[EAM (force field)] Cu9Au2PtNi3 in #8: B0 = 129 GPa
[HSE06 hybrid DFT] TiAg2MgSe4 in #82: B0 = 48 GPa
[DFT (PBEsol)] MnReB8 in P2/m, on the lattice of MnFeB8: B0 = 406 GPa
[BEEF-vdW] MgSn2PbTe4 in P2/m: B0 = 38 GPa
[PET-OMAD-S (machine-learned potential)] Ag2Au5Mg in #139: B0 = 129 GPa
[HSE06 hybrid DFT] ordered Hf0.5Zr0.5O2 in #65: B0 = 226 GPa
[r2SCAN meta-GGA] Ti2W3Ta2 in #166: B0 = 214 GPa
[PET-OMat-S (machine-learned potential)] Al3Au2IrHf3 in #189: B0 = 141 GPa
[r2SCAN meta-GGA] In2AuIrMg4 in #187: B0 = 82 GPa
[DFT-LDA] TiSnH6 in #225: B0 = 40 GPa
[SevenNet-l3i5 (machine-learned potential)] PtMnGe in #194: B0 = 108 GPa
[EAM (force field)] AgCu8 in I4/mmm: B0 = 117 GPa